With rev-vdW-DF2 on r²SCAN+rVV10 geometries, we obtain for the reaction Si-O + HCl → Si-Cl + H-O of one molecule with one Si-O bond in glassy SiO2 (one site chosen for a low-lying TS, d(Si–O) = 1.62 Å, ∠Si–O–Si = 128°, 4 O on the attacked Si, 2 Si on the leaving O) (remark: barely checked against measurements; a learned potential made the glass; probably about 0.2 eV too low, to judge by coupled cluster on molecules; the highest of 2 saddles; a higher saddle may lie on the way) a transition-state energy relative to the gas-phase molecule and pristine glass of 0.58 eV and an activation energy E_a from the lowest-energy pre-reaction state at the bond of 0.85 eV.
With optB88-vdW//r²SCAN+rVV10, we obtain for the reaction O-H* + Hf(NEtMe)4 → O-Hf(NEtMe)3* + HNEtMe (Hf(NEtMe)4 = tetrakis(ethylmethylamido)hafnium) at a full inhibitor layer of aniline (bound by aniline + OH* → C6H6N* + H2O; 4.2 per nm²), less one molecule per cell, on a-HfO2 with a surface OH coverage of 6.7 per nm² (A = 1.19 nm² per cell) (remark: not checked against measurements; a surface atom is drawn up, over an unknown barrier; an unconfirmed saddle; one patch of a glass that a learned potential made) a transition-state energy relative to the separated reactants of -0.33 eV and a shift of the transition-state energy by the inhibitor, inhibited less uninhibited surface, each at its best site of 1.85 eV.
With optB88-vdW//r²SCAN+rVV10, we obtain for the reaction Mo(CO)6 → Mo(CO)6* (between the inhibitors) at a full inhibitor layer of C6H6 (bound by C6H6 → C6H5* + ½ H2; 2.6 per nm²) on clean Mo(110) (A = 1.54 nm² per cell) (remark: not checked against measurements; the inhibitors move aside, over an unknown barrier; the top may be a constrained point on the way into the layer) a transition-state energy relative to the separated reactants of 0.09 eV and a ΔE‡ (from the adsorbed state) of 0.71 eV.
Calculations on the reaction O-H* + Ru(EtCp)2 → O-Ru(EtCp)* + EtCpH (Ru(EtCp)2 = bis(ethylcyclopentadienyl)ruthenium) at a full inhibitor layer of bis(dimethylamino)dimethylsilane (bound by SiMe2(NMe2)2 + H* → SiC4H12N* + C2H7N; 2.0 per nm²), less one molecule per cell, on β-Si3N4(0001) surface with OH and NH densities of 6.0 and 6.0 nm⁻², respectively (A = 1.50 nm² per cell) with ωB97M-V//r²SCAN+rVV10 (remark: not checked against measurements; from a constrained structure, not a true saddle; the slab has a lower form) yield a transition-state energy relative to the separated reactants of 0.48 eV, a ΔE‡ (from the adsorbed state) of 1.74 eV and a shift of the transition-state energy by the inhibitor, inhibited less uninhibited surface, each at its best site of -0.61 eV.
Calculations on the reaction HfCpCl3 → HfCl3* + C5H5* (HfCpCl3 = trichloro(cyclopentadienyl)hafnium) at a full inhibitor layer of aniline (bound by aniline → C6H6N* + ½ H2; 5.4 per nm²), less one molecule per cell, on clean Cu(111) (A = 1.48 nm² per cell) with rev-vdW-DF2//r²SCAN+rVV10 (remark: not checked against measurements; the top may be a constrained point on the way into the layer) yield a transition-state energy relative to the separated reactants of 2.12 eV, a ΔE‡ (from the adsorbed state) of 2.65 eV and a shift of the transition-state energy by the inhibitor, inhibited less uninhibited surface, each at its best site of 1.81 eV.
Calculations on the reaction MoO2Cl2 → MoO2Cl* + Cl* at a full inhibitor layer of aniline (bound by aniline + OH* → C6H6N* + H2O; 4.3 per nm²), less one molecule per cell, on a-InGaZnO4 with a surface OH coverage of 6.9 per nm² (A = 1.16 nm² per cell) with HSE06-D3(BJ)//r²SCAN+rVV10 (remark: not checked against measurements; one patch of a glass that a learned potential made; the slab has a lower form) yield a transition-state energy relative to the separated reactants of -0.07 eV, a ΔE‡ (from the adsorbed state) of 1.14 eV and an E(adsorbed products) − E(separated reactants) of -0.84 eV.
With rev-vdW-DF2//r²SCAN+rVV10, we obtain for the reaction O-H* + MoO2Br2 → O-MoOBr2(OH)* on TiN(111) covered by a complete O layer continuing the N sublattice, with H on one third of the O atoms (A = 0.93 nm² per cell) (remark: r2SCAN+rVV10 missed its lab check on barriers) a transition-state energy relative to the separated reactants of -0.92 eV.
With rev-vdW-DF2//r²SCAN+rVV10, we obtain for the reaction Ru(cymene)(chd) → C16H21Ru* + H* (by C-H scission; Ru(cymene)(chd) = (1,3-cyclohexadiene)(p-cymene)ruthenium) at a full inhibitor layer of (dimethylamino)trimethylsilane (bound by SiMe3(NMe2) → SiC5H14N* + ½ H2; 1.9 per nm²) on clean Ru(0001) (A = 1.57 nm² per cell) (remark: not checked against measurements; the inhibitors move aside, over an unknown barrier) a transition-state energy relative to the separated reactants of 1.20 eV, a ΔE‡ (from the adsorbed state) of 1.71 eV, a shift of the transition-state energy by the inhibitor, inhibited less uninhibited surface, each at its best site of 3.03 eV and an E(adsorbed products) − E(separated reactants) of 0.96 eV.
Calculations on the reaction [C6H6N]H* + Hf(NMe2)4 → [C6H6N]Hf(NMe2)3* + HNMe2 (Hf(NMe2)4 = tetrakis(dimethylamido)hafnium) at a full inhibitor layer of aniline (bound by aniline → aniline*; 1.8 per nm²) on clean Pt(111) (A = 1.67 nm² per cell) with rev-vdW-DF2//r²SCAN+rVV10 (remark: not checked against measurements) yield a transition-state energy relative to the separated reactants of -0.34 eV, a ΔE‡ (from the adsorbed state) of 0.66 eV, an E(adsorbed products) − E(separated reactants) of -1.22 eV and a ΔE, separated reactants → separated products of -0.30 eV.
Calculations on the reaction O-H* + MoO2Cl2 → O-MoO2Cl* + HCl at a full inhibitor layer of butanoic acid (bound by nPrCOOH + OH* → C4H7O2* + H2O; 4.5 per nm²) on amorphous Al2O3 with 7.2 OH per nm² (1.11 nm² cell) with r²SCAN+rVV10 (remark: not checked against measurements; from a constrained structure, not a true saddle; one patch of a glass that a learned potential made; the constraint may raise the top; the slab has a lower form; the true top may be higher) yield a transition-state energy relative to the separated reactants of 1.69 eV and a ΔE‡ (from the adsorbed state) of 2.16 eV.
Calculations on the reaction Hf(NO3)4 → HfN4O12* (with its ring open) at a full inhibitor layer of acetic acid (bound by AcOH → C2H3O2* + ½ H2; 7.4 per nm²), less one molecule per cell, on clean W(110) (A = 1.48 nm² per cell) with r²SCAN+rVV10 (remark: not checked against measurements; a higher saddle may lie on the way; an unconfirmed saddle; the inhibitors move aside, over an unknown barrier) yield a transition-state energy relative to the separated reactants of -1.45 eV.
With r²SCAN+rVV10, we obtain for the reaction HfCl4 → HfCl3* + Cl* at a full inhibitor layer of trimethoxy(propyl)silane (bound by Si(nPr)(OMe)3 → SiC5H13O2* + CH3O*; 1.3 per nm²) on clean C54-TiSi2(001) (A = 1.57 nm² per cell) (remark: not checked against measurements; from a constrained structure, not a true saddle; the inhibitors move aside, over an unknown barrier; the slab has a lower form) a transition-state energy relative to the separated reactants of -2.71 eV and a shift of the transition-state energy by the inhibitor, inhibited less uninhibited surface, each at its best site of 0.68 eV.
Calculations on the reaction Si-O + H2O → Si-OH + H-O of one molecule with one Si-O bond in glassy Al2SiO5 (for cleavage of one typical Si–O bond of length 1.66 Å, Si center bound to 4 O, departing O bound to 1 Si and 2 Al, angles at O of 106° and 116° to the bond) with rev-vdW-DF2 on r²SCAN+rVV10 geometries (remark: barely checked against measurements; a learned potential made the glass; other bonds change too; probably about 0.2 eV too low, to judge by coupled cluster on molecules; the search is unsure in glasses with a metal; the highest of 2 saddles; the attacked bond doesn't fully break; a higher saddle may lie on the way) yield a transition-state energy relative to the gas-phase molecule and pristine glass of 1.25 eV.
Calculations on the reaction Si-O + HCl → Si-Cl + H-O of one molecule with one Si-O bond in Si36O75H6 model of amorphous SiO2 with a 1:6 OH-to-Si ratio (attack at the Si of one SiO4 unit, 1.6 Å bond taken as typical, leaving O shared by 2 Si with a bridging angle of 150°) with rev-vdW-DF2 on r²SCAN+rVV10 geometries (remark: barely checked against measurements; the glass is a bond-switching model; probably about 0.2 eV too low, to judge by coupled cluster on molecules) yield a transition-state energy relative to the gas-phase molecule and pristine glass of 1.71 eV and an activation energy E_a from the lowest-energy pre-reaction state at the bond of 2.11 eV.
Calculations on the reaction Na-O + H2O → Na-OH + H-O of one molecule with one Na-O bond in glassy Na2Si2O5 (for cleavage of one typical Na–O bond of length 2.2 Å, Na center bound to 6 O, departing O bound to 1 Si and 3 Na, angles at O of 93°, 103° and 124° to the bond) with rev-vdW-DF2 on r²SCAN+rVV10 geometries (remark: barely checked against measurements; a learned potential made the glass; other bonds change too; probably about 0.2 eV too low, to judge by coupled cluster on molecules; the search is unsure in glasses with a metal; the attacked bond doesn't fully break) yield a transition-state energy relative to the gas-phase molecule and pristine glass of 0.59 eV.
With r²SCAN on r²SCAN+rVV10 geometries, we obtain for the reaction Si-F + H2O → Si-OH + HF of one molecule with one Si-F bond in fluorosilicate glass (SiOF) with 7% F (modelled as Si36F8O68) (at one 1.58 Å bond picked as typical, with the attacked Si bonded to F at 1.58, O at 1.60, O at 1.60 and O at 1.63 Å, and the leaving F to 1 Si) (remark: barely checked against measurements; the glass is a bond-switching model; probably about 0.2 eV too low, to judge by coupled cluster on molecules) a transition-state energy relative to the gas-phase molecule and pristine glass of 1.09 eV and an activation energy E_a from the lowest-energy pre-reaction state at the bond of 1.42 eV.
Calculations on the reaction Si-CH3 + NH3 → Si-NH2 + CH4 of one molecule with one Si-CH3 bond in organosilicate glass (SiCOH) with CH3/Si = 2/3 (Si27C18O45H54 model) (one bond chosen as representative, 1.84 Å long, coordination 3 O + 1 C at the attacked Si and 3 H + 1 Si at the leaving C, angles to the bond at that C 109°, 111°, 113°) with r²SCAN+rVV10 (remark: barely checked against measurements; the glass is a bond-switching model; probably about 0.2 eV too low, to judge by coupled cluster on molecules) yield a transition-state energy relative to the gas-phase molecule and pristine glass of 2.25 eV and an activation energy E_a from the lowest-energy pre-reaction state at the bond of 2.56 eV.
Calculations on the reaction Hf(NMe2)4 → HfC8H24N4(H)* (in which the surface's O-H bond parts, with what it took from the surface in brackets; Hf(NMe2)4 = tetrakis(dimethylamido)hafnium) on amorphous Si2N2O substrate exposing 1.7 NH2, 3.4 OH and 3.4 NH sites per square nanometer (A = 1.18 nm² per cell) with optB88-vdW//r²SCAN+rVV10 (remark: r2SCAN+rVV10 missed its lab check on barriers; from a constrained structure, not a true saddle; its edge-sharing tetrahedra may be unusually reactive; one patch of a glass that a learned potential made; the slab has a lower form) yield a transition-state energy relative to the separated reactants of -1.53 eV.
With RPBE//r²SCAN+rVV10, we obtain for the reaction C3H8(g) → CH(CH3)2* + H* (dissociative adsorption) at two neighbouring top atoms (bare Si and bare Si) on otherwise H-covered 4H-SiC(0001) (0.98 nm² cell) (remark: r2SCAN+rVV10 missed its lab check on barriers; a higher saddle may lie on the way; a spin crossing wasn't calculated; its electronic state is in doubt) a transition-state energy relative to the separated reactants of 1.39 eV.
Calculations on the reaction Si-CH3 + NH3 → Si-NH2 + CH4 of one molecule with one Si-CH3 bond in amorphous SiC:H dielectric whose H atomic fraction is 42% (represented by Si40C44H60) (at one 1.87 Å bond picked for a low transition state, with the attacked Si bonded to 1 H and 3 C, and the leaving C to 3 H and 1 Si at angles of 107°, 112° and 114° to the bond) with r²SCAN+rVV10 (remark: barely checked against measurements; the glass is a bond-switching model; probably about 0.2 eV too low, to judge by coupled cluster on molecules) yield a transition-state energy relative to the gas-phase molecule and pristine glass of 1.78 eV and an activation energy E_a from the lowest-energy pre-reaction state at the bond of 1.87 eV.
Calculations on the reaction Ru(C6H6)(chd) → Ru(chd)* + C6H6* (Ru(C6H6)(chd) = (benzene)(1,3-cyclohexadiene)ruthenium) on bare Co(0001) (0.84 nm² cell) with optB88-vdW//r²SCAN+rVV10 (remark: r2SCAN+rVV10 missed its lab check on barriers; a higher saddle may lie on the way; crowded by its periodic images; the saddle may be that of another motion) yield a transition-state energy relative to the separated reactants of -1.43 eV.
Calculations on the reaction [C6H6N]* + Ru(EtCp)2 → EtCp* + [C6H6N]Ru(EtCp) (Ru(EtCp)2 = bis(ethylcyclopentadienyl)ruthenium) at a full inhibitor layer of aniline (bound by aniline + OH* → C6H6N* + H2O; 4.2 per nm²) on model native oxide of Cu: Cu2O(100), bridging OH coverage 5.6 per nm² (A = 1.43 nm² per cell) with rev-vdW-DF2//r²SCAN+rVV10 (remark: not checked against measurements; a surface atom is drawn up, over an unknown barrier; from a constrained structure, not a true saddle) yield a transition-state energy relative to the separated reactants of 4.73 eV and a ΔE‡ (from the adsorbed state) of 5.35 eV.
Calculations on the reaction Zn-O + H2O → Zn-OH + H-O of one molecule with one Zn-O bond in glassy Zn2SiO4 (arithmetic mean across 3 typical bonds) with r²SCAN+rVV10 (remark: barely checked against measurements; a learned potential made the glass; probably about 0.2 eV too low, to judge by coupled cluster on molecules; the search is unsure in glasses with a metal; many such bonds gave no path; at some sites the attacked bond doesn't fully break; a higher saddle may lie on the way; at some sites a higher saddle may lie on the way; at some sites it includes a lasting rearrangement of the glass) yield a transition-state energy relative to the gas-phase molecule and pristine glass of 0.98 eV.
With r²SCAN on r²SCAN+rVV10 geometries, we obtain for the reaction Si-CH3 + NH3 → Si-NH2 + CH4 of one molecule with one Si-CH3 bond in organosilicate glass (SiCOH) with one methyl group to each Si (modelled as Si22C22O33H66) (at one 1.84 Å bond picked for a low transition state, with the attacked Si bonded to 3 O and 1 C, and the leaving C to 3 H and 1 Si at angles of 110°, 111° and 113° to the bond) (remark: barely checked against measurements; the glass is a bond-switching model; probably about 0.2 eV too low, to judge by coupled cluster on molecules) a transition-state energy relative to the gas-phase molecule and pristine glass of 2.17 eV and an activation energy E_a from the lowest-energy pre-reaction state at the bond of 2.10 eV.